crystal & space group & system & theory & remark & result \\
\hline
BaZnIn4 & Cmcm & - & PBEsol & - & bulk modulus K 43 GPa \\
TaAu & - & (101) film, about 12 Å thick ({111} on the underlying cubic axes), with V for the outermost Ta & GAM & - & density of states within about 0.2 eV of the Fermi energy 0.868 states/eV per atom; spin polarization ratio near the Fermi energy 17.40 %; maximum site-projected spin moment 2.552 μB \\
alpha-Mg₂C₃ (100) surface & - & 7.9 Å film & PBEsol & - & conduction band minimum below the vacuum level 3.95 eV \\
Pb2RuBiO6 & - & (001) film, about 8 Å thick (on the ordered crystal's own axes), with Sn for the outermost Pb & r2SCAN & - & IP 5.21 eV \\
Ba₂CN₂Br₂ & No. 12 & Se_Br, 1 in 8 & PBEsol & - & M_tot per cell 1 μB; maximum site-projected spin moment 0.517 μB \\
MoMnAs & - & (110) film, about 8 Å thick (on the ordered crystal's own axes), with Fe for the outermost Mn & HSE06 & - & density of states within about 0.2 eV of the Fermi energy 0.344 states/eV per atom \\
Sn2HfF8 & - & neutral F vacancy (site 3 of 3) in a sheet, 33-atom cell & PBEsol & - & M_tot per cell 1 μB; maximum site-projected spin moment 0.125 μB \\
Sc₅TiRu₆ & No. 65 & neutral Ru_Sc (site 3 of 3), 36-atom cell & HISS & - & density of states within about 0.4 eV of the Fermi energy 0.399 states/eV per atom \\
Hf₂CSi & No. 194 & Ga_Si, 1 in 8 & r2SCAN+D3(BJ)-ATM & - & density of states within about 0.4 eV of the Fermi energy 0.325 states/eV per atom \\
D03 Ta₃W (110) surface & - & 4.6 Å film & r2SCAN+SOC & - & density of states within about 0.2 eV of the Fermi energy 1.321 states/eV per atom \\
CoCl₃ & - & atomically thin sheet & r2SCAN+rVV10 & - & conduction band minimum below the vacuum level 5.35 eV \\
SrGaAlSe4 & P4/nbm & (101) surface, 4.8 Å film & PBEsol+D3 & doubtful: it includes the strain energy of another functional's geometry & surface energy 0.50 J/m² \\